{"compound": "CaMgCdAs2", "space_group": "P3m1", "method": "DFT-r2SCAN", "density ρ [g/cm3]": 4.58, "energy relative to competing phases [meV atom⁻¹]": -6, "cohesive energy Ec [eV/atom]": 3.07}